| formula | system | method | remark | result |
|---|---|---|---|---|
| W(110) with 8.0×10¹⁴ cm⁻² F adsorbed on the terrace | etch step *WO2F + *F → WO2F2(g) (the W is an adatom, and takes F from the terrace), 1.13 nm² surface cell | r2SCAN+rVV10 | the saddle may be that of another motion | QTAIM charge of the reacting F atom in the transition state -0.69 e |
| fluorinated wurtzite ZnO(10-10), with 11.9 F per nm² | ligand transfer F* + SOCl2 → Cl* + SOFCl, which hands Cl to a top Zn atom (originally bonded to 4 F and 1 O), 1.34 nm² cell | r2SCAN+rVV10 | the surface is metastable, as it has a lower form | QTAIM charge of the reacting F atom in the transition state -0.68 e; QTAIM charge of the reacting S atom in the transition state 1.93 e; QTAIM charge of the reacting Cl atom in the transition state -0.59 e |